Calculated properties

diamond(100)-(2×1), with one H on each dimer atom, after replacing 11.9 H per nm² by Cl, cell area 1.01 nm² by r2SCAN+rVV10 (remark: from a provisional projection) → mean Cl-C ICOHP for added Cl bonded to 1 C -8.56 eV, mean ICOBI per Cl–C bond, added Cl with 1 C neighbours 0.99